Computed values

With r2SCAN+rVV10, we obtain for Li₂B [R3m, No. 160] a volumetric mass density of 0.94 g/cm³, a decomposition energy (negative if stable) of 53 meV/atom, a cohesion energy of 3.29 eV atom⁻¹ and an electronic DOS g(EF) of 0.25 per eV per atom.

Calculations on NdTiNbO₆ [P2₁/c, No. 14] with r2SCANh yield a volumetric mass density of 5.70 g/cm³ and a decomposition energy (negative if stable) of 10 meV/atom.

Calculations on Ti2Mo2C3 [R-3m] with r²SCAN yield a volumetric mass density of 6.93 g/cm³, a cohesion energy of 6.84 eV atom⁻¹ and an electronic DOS g(EF) of 0.459 per eV per atom.

Calculations on Ge5Te4Se [R3m] with r2SCAN+rVV10 yield a volumetric mass density of 6.01 g/cm³, a decomposition energy (negative if stable) of 40 meV/atom and a cohesion energy of 3.35 eV atom⁻¹.